bare (-111) surface of monoclinic HfO$_2$, Cl atom (bonded to 2 Hf of the surface) of the adsorbed product of the step SiCl4 → SiCl3* + Cl*, 0.76 nm⁻² coverage by r2SCAN ΔSCF on r2SCAN+rVV10 geometries (remark: its lab check passed, but had no case like this; the product may have lower forms) => Cl 2p3/2 core-level binding energy (CLBE, from the surface's pre-adsorption vacuum level, aligned to one measured peak) 203.41 eV